Computed values

Al$_{5}$InP$_{6}$ [P31m, No. 157] / GFN1-xTB (tight binding) / volume: 22.3 Å³ per atom
Co$_{3}$Cu [I4/mmm, No. 139], (100) slab, 3.5 Å thick film / MEAM (force field) / surface energy: 1.77 J/m²
ordered NbS$_{1.5}$Se$_{0.5}$ [P3m1, No. 156], arsenic replacing selenium (As$_{Se}$), substituted fraction x = 1/4 / PBE+D3(BJ) / substitution energy: 1.50 eV
CuPt-ordered In$_{0.5}$Ga$_{0.5}$Sb [R3m, No. 160] / DFT (PBEsol) / energy of formation: -0.08 eV per atom
GaAl6Sb7 [I-4m2], neutral Sb vacancy (site 1 of 4), 28-atom cell, from the pure elements / PET-OMat-S (machine-learned potential) / defect formation energy: 2.61 eV
O'3-NaNiO$_{2}$ [C2/m, No. 12], (100) slab, 10.0 Å thick film / DFT (r2SCAN) / ionization potential: 5.82 eV
Cd$_{4}$Mg$_{2}$PdPt [Pmm2, No. 25] / DFT (r2SCAN) / density of states within about 0.4 eV of the Fermi level: 0.353 states/eV per atom
ordered W$_{0.25}$Mo$_{0.75}$S$_{2}$ [P$\bar{6}$m2, No. 187], neutral tungsten on the molybdenum site (W$_{Mo}$) (site 2 of 2), 48-atom simulation cell / GFN1-xTB (tight binding) (remark: doubtful: it relaxed to a cell whose proportions differ from the given one's by over 8%) / calculated widest gap near the Fermi level: 0.759 eV / calculated gap between filled and empty levels: 0.759 eV
Na10In2Se7S [Pm] / MACE-MPA-0 (machine-learned potential) / volume: 26.8 Å³ per atom
AlAs$_{6}$Ga$_{3}$In$_{2}$ [Cm, No. 8] / DFT (PBE) (remark: doubtful: it includes the strain energy of another functional's geometry) / energy of formation: -0.29 eV per atom
GaLuO$_{3}$ [R3c, No. 161] / DFT (PBEsol) / volume: 11.1 Å³ per atom
β-MoSi2 [P6222], Sb substituting for Si, 1 in 18 / PET-OMat-S (machine-learned potential) / substitution energy: 2.58 eV
Hf3S4Se2 [C2/m] / PET-OMAD-S+D3(BJ) (machine-learned potential) / energy of formation: -1.58 eV per atom
ordered BiI$_{0.75}$Br$_{0.25}$ [Cm, No. 8], silicon replacing bismuth (Si$_{Bi}$) (site 3 of 4), substituted fraction x = 1/12 / PBE+D3(BJ) / net spin moment of the cell: 0.999 μB / largest spin moment on one atom: 0.163 μB
Ge$_{3}$SiSn$_{2}$ [P3m1, No. 156], aluminum replacing tin (Al$_{Sn}$) (site 2 of 2), substituted fraction x = 1/8 / DFT (PBE) / density of states within about 0.4 eV of the Fermi level: 0.138 states/eV per atom
CuNaO$_{2}$ [C2/m, No. 12], (010) slab, 5.5 Å thick film / DFT (PBE) / mean distance to the nearest neighbour: 1.932 Å / distance between the film's outermost nuclei: 4.255 Å / shortest distance between two atoms: 1.780 Å
Al$_{2}$AsGaP$_{2}$ [Imm2, No. 44], (010) slab, 11.7 Å thick film / PBEsol+D3(BJ) / electron affinity: 4.37 eV
BaF$_{2}$I$_{2}$Sr [R$\bar{3}$m, No. 166], (11$\bar{2}$0) slab, 8.5 Å thick film / DFT (PBE) / ionization potential: 5.63 eV
Cl$_{3}$CoCs [P6$_{3}$/mmc, No. 194], gallium replacing cobalt (Ga$_{Co}$), substituted fraction x = 1/6 / DFT (PBE) (remark: doubtful) / density of states within about 0.4 eV of the Fermi level: 0.332 states/eV per atom / spin polarisation near the Fermi level: -99.22 %
TiCrN2 [P4/mmm], (110) surface, 8.4 Å film / PET-OMat-S (machine-learned potential) / surface energy: 0.88 J/m²
Hf$_{6}$O$_{16}$SiSn [C2/m, No. 12] / TPSS / hole mass (harmonic mean over directions): 2.414 m_e
wurtzite SZn [P6$_{3}$mc, No. 186] / DFT (r2SCAN) / calculated smallest direct gap: 2.636 eV [experiment: band gap 3.91 eV (2H, 2 K, gap at Gamma)]
ordered Hf$_{0.5}$Zr$_{0.5}$Se$_{3}$ [Pm, No. 6], ultrathin sheet, layer count 1 / PBE+D3(BJ) / calculated smallest direct gap: 0.521 eV
Cd$_{2}$Cl$_{6}$Zn [C2/m, No. 12] / PBE+D3(BJ) (remark: doubtful) / hole mass (harmonic mean over directions): 1.730 m_e
Bi$_{3}$Cs$_{12}$Sb [Pm$\bar{3}$m, No. 221] / PET-OMAD-S+D3(BJ) (machine-learned potential) / highest zone-centre vibration of the computed cell: 78.98 cm⁻¹
eta-AuSn4 [Ccce], (001) surface, 13.3 Å film / rev-vdW-DF2 / density of states within about 0.2 eV of the Fermi level: 0.577 states/eV per atom
ClIn [Cmcm, No. 63], (001) slab, 9.0 Å thick film / DFT (PBEsol) / surface energy: 0.17 J/m²
Bi$_{4}$BrCl$_{3}$S$_{4}$ [Pm, No. 6] / PBE+D3 (remark: doubtful: it includes the strain energy of another functional's geometry) / energy of mixing from BiSBr and BiSCl in the Pnma structure: 1.819 meV/atom
NbTe$_{4}$ [P4/mcc, No. 124], (110) slab, 13.8 Å thick film / hybrid DFT (HSE06) / calculated band gap: 0.00 eV [experiment: bulk NbTe4 (P4/mcc): band gap 0 eV (metallic, no gap)]
TaWS4 [P-6m2], Sb substituting for S (next to 3 W), 1 in 16 / SevenNet-0 (machine-learned potential) (remark: doubtful: it includes the strain energy of another functional's geometry) / substitution energy: 1.16 eV
vacancy-ordered double perovskite Cs$_{2}$I$_{6}$Pd, neutral missing cesium atom (v$_{Cs}$), 36-atom simulation cell / HSE03 (remark: doubtful: the step to a band edge, which was taken from another method's bands, may not hold here) / calculated gap between filled and empty levels: 0.000 eV
HgPb$_{2}$Sn [Cm, No. 8] / DFT (PBEsol) / density: 11.08 g/cm³ / mean distance to the nearest neighbour: 3.192 Å / lattice constant a: 6.053 Å / lattice constant b: 3.410 Å / lattice constant c: 10.78 Å / β of the conventional cell: 98.97 °